Q: What does HSE06 at r²SCAN's lattice give for H in an interstitial position (Hᵢ) in MgO (-1 charge state, T_d symmetry)?
A: The mean separation of the defect's hydrogen atom from 4 neighbouring magnesium atoms is 1.767 Å.